Simulation summary

| Compound | Space group | Method | Calculated band gap [eV] |
|---|---|---|---|
| LaGe3 | Cmcm | r²SCAN | 0.0 |